DFT results

The Mössbauer hyperfine parameters of 121Sb in Rh<sub>2</sub>La<sub>5</sub>Sb (space group I4/mcm) was studied in DFT-r2SCAN, where its Sb isomer shift relative to InSb equals 1.42 mm/s, its Sb Mössbauer quadrupole coupling constant e²qQ equals 0.52 mm/s, its EFG V<sub>zz</sub> (Sb) equals -1.19 ×10²¹ V/m² and its EFG asymmetry (Sb) equals 0.00. PuRbSeS (space group R3m) was studied in r2SCAN+rVV10, where its mean atomic volume equals 30.2 Å³/atom. Sc<sub>2</sub>Eu<sub>3</sub>O<sub>7</sub> (space group Cmc2<sub>1</sub>) was studied in DFT-r2SCAN, where its EFG V<sub>zz</sub> (Sc) equals 1.19 ×10²¹ V/m², its EFG asymmetry (Sc) equals 0.76, its size of the Sc NMR quadrupolar coupling C<sub>Q</sub> equals 6.34 MHz and its highest nuclear quadrupole resonance frequency of scandium equals 1.28 MHz. Zn<sub>8</sub>PdIr<sub>2</sub> (space group Cmmm) was studied in DFT-r2SCAN, where its Fermi-level DOS including spin-orbit effects equals 0.39 per eV per atom. SnNa<sub>2</sub>K<sub>3</sub>As<sub>3</sub> (space group Cmce) was studied in DFT-HSE06, where its calculated minimum vertical gap between the valence and conduction bands equals 1.37 eV, its calculated band gap including spin-orbit coupling equals 1.31 eV and its calculated lowest direct energy gap with spin–orbit effects equals 1.31 eV. Within DFT-HSE06, TcH<sub>3</sub>C<sub>2</sub>O<sub>2</sub>Cl<sub>2</sub> (space group P-1) is found to have a magnitude of the largest Tc magnetic moment within atomic spheres of 1.04 μB. Within DFT-r2SCAN, Al<sub>12</sub>NiMn (space group Amm2) is found to have a maximum sphere-projected spin moment of 1.60 μB. Within DFT-r2SCAN, GaCr<sub>5</sub>V<sub>6</sub> (space group Immm) is found to have a first-neighbor distance r(V–Cr) of 2.50 angstrom and a first-neighbor distance r(V–Ga) of 2.61 angstrom.